1. I4/mcm Pt3Ge(211) contact to Fm-3m MgO(100): r²SCAN+rVV10 with HSE06 band edges (remark: this method failed a lab check: a barrier's change between two metals on one substrate) electron barrier 3.85 eV, hole barrier 2.84 eV
2. Fd-3m LaNi2(100) contact to P-1 Nb2Se9(001): r²SCAN+rVV10 with HSE06 band edges (remark: this method failed a lab check: a barrier's change between two metals on one substrate) electron barrier 0.38 eV, hole barrier 1.11 eV
3. Zr3Si2/Si(100) interface, with S segregation: r²SCAN with HSE06 band edges (remark: this method failed its lab check) electron barrier 0.23 eV, hole barrier 0.89 eV
4. NiP3 on Si(111): r²SCAN with HSE06 band edges (remark: this method failed its lab check) electron barrier 0.43 eV, hole barrier 0.68 eV
5. W_Ti at the C54-TiSi2(010)/Si(001) interface, 1.35×10¹⁴ atoms/cm²: DFT (r2SCAN) (remark: an idealized interface; this method failed its lab check) electron barrier 0.30 eV, hole barrier 0.48 eV
6. TaSi2 on F-terminated diamond(001): r²SCAN with HSE06 band edges (remark: this method failed its lab check) electron barrier 1.24 eV, hole barrier 4.05 eV
7. PdTe2/4H-SiC(000-1) interface: r²SCAN with HSE06 band edges (remark: this method failed its lab check) electron barrier 1.55 eV, hole barrier 1.58 eV
8. P63/mmc Ti2AlN(10-10) contact to R-3m MgCN2(01-12): r²SCAN+rVV10 with HSE06 band edges (remark: this method failed a lab check: a barrier's change between two metals on one substrate) electron barrier 1.75 eV, hole barrier 3.28 eV